CoNiB₂ (space group Amm2) by SevenNet-l3i5 (machine-learned potential) -> E_form -0.31 eV per atom
WS₂, isolated sheet by optB88-vdW -> E_form -0.96 eV per atom
WMoSe₂S₂ (space group P6̄m2), superlattice period 2 + 2 by GFN1-xTB (tight binding) -> harmonic mean of the directional hole effective masses 1.049 mₑ, isotropic shear modulus μ (Hill approximation) 29.85 GPa, Hill-averaged Young's modulus 75.62 GPa, C11 166.6 GPa, C12 31.93 GPa, C13 12.02 GPa
Ti₂MoWC₂ (space group P3m1), superlattice period 2 + 2 by BLYP -> electronic DOS in a window of about ±0.4 eV centered on the Fermi energy 0.530 states/eV per atom
ZnCdTe₂ (space group P3m1), superlattice period 3 + 3 by MACE-MPA-0 (machine-learned potential) -> mean atomic volume 33.2 Å^3/atom
NbSSe, isolated sheet by DFT (LDA) (remark: doubtful: it includes the strain energy of another functional's geometry) -> E_form -1.00 eV per atom
TaAs2 (space group C2/m) by DFT-PBE -> average distance from As to its 6 nearest neighbors 2.747 Å
TaS₂, isolated sheet, 2L, θ = 180°, S atop Ta by PBE+rVV10L -> computed bandgap 0.00 eV